Computed values

rock-salt NbC (Fm-3m, No. 225); RPBE + Boltzmann transport (remark: the same calculation in r2SCAN missed its lab check); ρ_ph(295 K): 22.5 μΩ·cm; ρ_ph(373 K): 29.6 μΩ·cm
cubic Laves phase Al2La (Fd-3m); r2SCAN + Boltzmann transport (remark: this method missed its lab check); ρ_ph(295 K): 51.3 μΩ·cm; ρ_ph(373 K): 65.9 μΩ·cm
Ca2Pt2Cd (Immm, No. 71); RPBE + Boltzmann transport (remark: the same calculation in r2SCAN missed its lab check); ρ_ph along the a axis at 295 K: 9.06 μΩ·cm; electron-phonon resistivity at 295 K along [010]: 9.73 μΩ·cm; c-axis phonon-limited resistivity at 295 K: 13.7 μΩ·cm; ρ_ph,avg at 295 K (average over directions): 10.5 μΩ·cm
LiRh3 (Imm2, No. 44); RPBE + Boltzmann transport (remark: the same calculation in r2SCAN missed its lab check); ρ_ph along the a axis at 295 K: 8.85 μΩ·cm; electron-phonon resistivity at 295 K along [010]: 21.3 μΩ·cm; c-axis phonon-limited resistivity at 295 K: 14.0 μΩ·cm; ρ_ph,avg at 295 K (average over directions): 13.0 μΩ·cm